We ran r²SCAN+rVV10 on Os/Ag(111) (single adatom) and found that its d<sub>min</sub>(adatom–Ag) at the saddle point of the lowest-energy hopping path is 2.61 Å, its perpendicular height at the transition state for the most favourable hop, referenced to the clean surface's highest atom is 1.92 Å, its q<sub>Bader</sub>(TS), lowest-barrier hop is -0.04 e and its abs(m<sub>s</sub>) of the adatom from Hirshfeld partitioning, saddle point of the lowest-barrier hop is 2.96 μ_B.